Within r²SCAN, ordered Hf0.5Ti0.5O2 (I41/a) is found to have a field gradient Vzz (Hf) of 1.54 ×10²¹ V/m², a field gradient's asymmetry (Hf) of 0.00, a quadrupole coupling size (Hf) of 125 MHz, a highest NQR line (Hf) of 26.9 MHz, a field gradient Vzz (Ti) of 6.67 ×10²¹ V/m² and a field gradient's asymmetry (Ti) of 0.00.

Pd4AgSb (C2/m) was studied in r²SCAN, where its field gradient Vzz (Ag) equals 6.01 ×10²¹ V/m², its field gradient's asymmetry (Ag) equals 0.54, its field gradient Vzz (Sb) equals 5.94 ×10²¹ V/m², its field gradient's asymmetry (Sb) equals 0.27, its quadrupole coupling size (Sb) equals 78.1 MHz and its highest NQR line (Sb) equals 23.1 MHz.

Within r2SCAN+U, hexagonal elpasolite Cs2NaCrF6 is found to have a field gradient Vzz (Na) of -0.012 ×10²¹ V/m², a field gradient's asymmetry (Na) of 0.00, a quadrupole coupling size (Na) of 0.029 MHz and a highest NQR line (Na) of 0.015 MHz.

K3InI4 (Cmmm) was studied in r2SCAN+rVV10, where its field gradient Vzz (In) equals -0.11 ×10²¹ V/m², its field gradient's asymmetry (In) equals 0.30, its quadrupole coupling size (In) equals 2.05 MHz and its highest NQR line (In) equals 0.338 MHz.

Within r²SCAN, Sc6BS5 (C2/m) is found to have a field gradient Vzz (B) of -0.04 ×10²¹ V/m².

NbMn4In (F-43m) was studied in r²SCAN, where its field gradient Vzz (Nb) equals -3.32 ×10²¹ V/m², its field gradient's asymmetry (Nb) equals 0.00, its quadrupole coupling size (Nb) equals 25.7 MHz, its highest NQR line (Nb) equals 4.28 MHz, its field gradient Vzz (Mn) equals -4.11 ×10²¹ V/m² and its field gradient's asymmetry (Mn) equals 0.62.

ordered In2.5Ga0.5Cl4 (F-43m) was studied in r2SCAN+rVV10, where its field gradient Vzz (Ga) equals 0.00 ×10²¹ V/m².

Within r2SCAN+U, HgFePuO6 (P-31c) is found to have a field gradient Vzz (Fe) of 2.21 ×10²¹ V/m², a field gradient's asymmetry (Fe) of 0.00, a field gradient Vzz (O) of -5.75 ×10²¹ V/m², a field gradient's asymmetry (O) of 0.57, a quadrupole coupling size (O) of 3.56 MHz and a highest NQR line (O) of 1.01 MHz.

C12H13N3O4S (P-1) was studied in r2SCAN+rVV10, where its field gradient Vzz (S) equals 19.2 ×10²¹ V/m², its field gradient's asymmetry (S) equals 0.99, its quadrupole coupling size (S) equals 32.2 MHz and its highest NQR line (S) equals 18.6 MHz.

Within r²SCAN, VFe2Co (P4/mmm) is found to have a field gradient Vzz (Co) of 0.95 ×10²¹ V/m², a field gradient's asymmetry (Co) of 0.00, a quadrupole coupling size (Co) of 9.61 MHz and a highest NQR line (Co) of 2.06 MHz.

CsCuIF (P3m1) was studied in r2SCAN+rVV10, where its field gradient Vzz (F) equals 6.31 ×10²¹ V/m² and its field gradient's asymmetry (F) equals 0.00.

Within r²SCAN, AcMg2H7 (P41212) is found to have a field gradient Vzz (Ac) of 9.21 ×10²¹ V/m², a field gradient's asymmetry (Ac) of 0.63, a field gradient Vzz (Mg) of -0.75 ×10²¹ V/m², a field gradient's asymmetry (Mg) of 0.69, a quadrupole coupling size (Mg) of 3.60 MHz and a highest NQR line (Mg) of 1.00 MHz.

Y12Ni6Pb (Im-3) was studied in r²SCAN, where its field gradient Vzz (Pb) equals 0.00 ×10²¹ V/m².

Y2HfNi9 (R-3m) was studied in r²SCAN, where its field gradient Vzz (Y) equals -1.43 ×10²¹ V/m², its field gradient's asymmetry (Y) equals 0.00, its field gradient Vzz (Hf) equals 20.0 ×10²¹ V/m², its field gradient's asymmetry (Hf) equals 0.00, its quadrupole coupling size (Hf) equals 1633 MHz and its highest NQR line (Hf) equals 350 MHz.

C14H13NO4S (P21) was studied in r2SCAN+rVV10, where its field gradient Vzz (N) equals -10.5 ×10²¹ V/m², its field gradient's asymmetry (N) equals 0.27, its quadrupole coupling size (N) equals 5.17 MHz, its highest NQR line (N) equals 4.23 MHz, its field gradient Vzz (S) equals 3.30 ×10²¹ V/m² and its field gradient's asymmetry (S) equals 0.44.

Hg3PI3 (Pm) was studied in r2SCAN+rVV10, where its field gradient Vzz (P) equals 1.47 ×10²¹ V/m² and its field gradient's asymmetry (P) equals 0.07.

Within r²SCAN, K3U2TiS6 (C2/m) is found to have a field gradient Vzz (Ti) of -3.63 ×10²¹ V/m², a field gradient's asymmetry (Ti) of 0.00, a quadrupole coupling size (Ti) of 21.7 MHz and a highest NQR line (Ti) of 4.64 MHz.

Co3RhAl4 (P4/mmm) was studied in r²SCAN, where its field gradient Vzz (Rh) equals 1.91 ×10²¹ V/m² and its field gradient's asymmetry (Rh) equals 0.00.

Within r²SCAN, BaZn3Sn3 (R-3m) is found to have a field gradient Vzz (Ba) of -4.52 ×10²¹ V/m², a field gradient's asymmetry (Ba) of 0.00, a quadrupole coupling size (Ba) of 25.8 MHz, a highest NQR line (Ba) of 12.9 MHz, a field gradient Vzz (Zn) of -3.54 ×10²¹ V/m² and a field gradient's asymmetry (Zn) of 0.65.

Within r²SCAN, BaPbSi3O9 (P-6c2) is found to have a field gradient Vzz (Ba) of 15.4 ×10²¹ V/m², a field gradient's asymmetry (Ba) of 0.00, a quadrupole coupling size (Ba) of 88.0 MHz, a highest NQR line (Ba) of 44.0 MHz, a field gradient Vzz (Pb) of 0.46 ×10²¹ V/m² and a field gradient's asymmetry (Pb) of 0.00.

Within r2SCAN+U+rVV10, NaMo2O2Cl6 (C2/m) is found to have a field gradient Vzz (Na) of 0.19 ×10²¹ V/m², a field gradient's asymmetry (Na) of 0.12, a quadrupole coupling size (Na) of 0.487 MHz, a highest NQR line (Na) of 0.244 MHz, a field gradient Vzz (Mo) of -17.2 ×10²¹ V/m² and a field gradient's asymmetry (Mo) of 0.30.

Zr3Fe8Cu (R3m) was studied in r²SCAN, where its field gradient Vzz (Cu) equals -0.32 ×10²¹ V/m², its field gradient's asymmetry (Cu) equals 0.00, its quadrupole coupling size (Cu) equals 1.68 MHz and its highest NQR line (Cu) equals 0.840 MHz.

Na2FeSe2 (Ibam) was studied in r²SCAN, where its field gradient Vzz (Na) equals -0.29 ×10²¹ V/m², its field gradient's asymmetry (Na) equals 0.50, its quadrupole coupling size (Na) equals 0.732 MHz, its highest NQR line (Na) equals 0.381 MHz, its field gradient Vzz (Fe) equals -3.19 ×10²¹ V/m² and its field gradient's asymmetry (Fe) equals 0.66.

Within r²SCAN, YSc2PdO (P4/mmm) is found to have a field gradient Vzz (O) of 0.46 ×10²¹ V/m², a field gradient's asymmetry (O) of 0.00, a quadrupole coupling size (O) of 0.286 MHz and a highest NQR line (O) of 0.086 MHz.